{"formula": "Ca3Mg4Y2", "case": "(0001) film, about 10 Å thick (on the ordered crystal's own axes), with Sr for the outermost Ca", "xc": "HSE06 hybrid DFT", "remark": "doubtful: this k-mesh is coarse for a metal", "work function [eV]": 2.22}